Computed values

## HF-dosed clean amorphous HfO₂, 0.8 HF/nm², recoil ejection of F from the surface, 1.19 nm² slab at 0 K, F launched along the outward normal from 0.21 Å below the top atom, 1 bond to substrate Hf
RPBE on r2SCAN geometries results
remark: not checked against measurements; a learned potential made the glass
energy to remove a neutral F atom to infinity without relaxation: 6.94 eV

## initially bare Si(111), with adatoms and rest atoms (2×2), then modified (added H: 15.6 per nm²), recoil ejection of SiH3 from the surface, entire SiH₃ fragment knocked perpendicularly away from the surface, initially held by 1 Si–Si bond with its Si atom 0.73 Å lower than the highest atom, lateral cell area 1.54 nm², 0 K
PBEsol on r2SCAN geometries results
remark: the same calculation in r2SCAN missed its lab check on differences between elements' cohesive energies
rigid separation energy of neutral SiH₃ from the surface (no atoms relaxed): 3.17 eV

## fluorinated α-Al2O3(0001), with 15.3 bridging F per nm², then modified (O replaced by 2 F: 0.7 per nm²), recoil ejection of O from the surface, 1.37 nm² slab at 0 K, O launched along the outward normal from 4.54 Å below the top atom, 3 bonds to substrate Al
HSE06 on r2SCAN geometries results
remark: not checked against measurements
energy to remove a neutral O atom to infinity without relaxation: 9.80 eV